Q: What does BEEF-vdW give for NbRuFeIn [F-43m] (+3% biaxial strain in the (001) plane, other dimensions held)?
A: The density of states within about 0.2 eV of the Fermi energy is 0.293 states/eV per atom, the average band velocity magnitude at E_F is 1.716 10⁵ m/s, the elastic strain energy is 34.71 meV/atom and the ⟨σ_∥⟩ (tension positive) is 11.45 GPa.

Task: estimate the DFT (LDA) result for KNp2Te6 [Immm] (biaxial ε_∥ = +3%, (001) plane) (remark: doubtful: the k-mesh, or the interpolation on it, may be too coarse).
Answer: net spin moment 0.70 μ_B/atom

Q: What does DFT (r2SCAN) give for Sr2MgPd4Sb3 [P-4m2] (biaxial ε_∥ = +3.6%, (100) plane) (remark: doubtful)?
A: The elastic strain energy is 25.11 meV/atom.

Task: estimate the DFT (r2SCAN) result for SrCd2N2 [P-3m1].
Answer: cell volume per atom 16.7 A^3/atom

Q: What does GFN1-xTB (tight binding) give for In5GaAlP7 [R3m]?
A: The cell volume per atom is 25.0 A^3/atom.

Task: estimate the DFT-PBEsol result for ordered Hg0.4Mg0.6Se0.6Te0.4 [Cm].
Answer: calculated band gap 0.61 eV

Q: What does hybrid DFT (HSE06) give for Sc2In3Ga2N7 [I4mm] (at 6 GPa)?
A: The calculated band gap is 1.10 eV.

Q: What does hybrid DFT (HSE06) give for ordered SrPt2Sn0.5Ge0.5Si [P-4m2]?
A: The density of states within about 0.2 eV of the Fermi energy is 0.334 states/eV per atom.

Task: estimate the DFT-PBEsol result for Ru2IrCo3Ni2 [Pmmm] ((001) biaxial strain, ε_∥ = +1.5%, ε_⊥ = 0).
Answer: mean NN distance 2.537 Å, smallest first-neighbour distance of nickel 2.516 Å and longest center-to-vertex distance in the Ni coordination polyhedron 2.601 Å

Task: estimate the PET-OMat-S (machine-learned potential) result for CrNi6Sn [P4/mmm] (+2% uniaxial strain along [001]).
Answer: cell volume per atom 12.1 A^3/atom

Task: estimate the hybrid DFT (HSE06) result for CdP2 [Pna21] ((100) biaxial strain, ε_∥ = +2%, ε_⊥ = 0).
Answer: mean NN distance 2.319 Å, smallest first-neighbour distance of cadmium 2.598 Å and longest center-to-vertex distance in the Cd coordination polyhedron 2.663 Å

Q: What does hybrid DFT (HSE06) give for AgSn2InTe4 [P2/m] (biaxial ε_∥ = +3%, (100) plane)?
A: The density of states within about 0.2 eV of the Fermi energy is 0.300 states/eV per atom.